transition-state theory on rev-vdW-DF2//r²SCAN+rVV10 predicts that MoOCl4 adsorbed on a full inhibitor layer of acetic acid (bound by AcOH + OH* → C2H3O2* + H2O; 3.4 per nm²), less one molecule per cell, on amorphous SiO2 surface bearing 4.1 OH groups per nm² (surface cell area 1.45 nm², p = 10 Pa) (remark: not checked against measurements; one patch of a glass that a learned potential made; the slab has a lower form; with estimated vibrations) has a log10 θ_eq of the intact molecule at 400 °C, neglecting reactions of -7.4.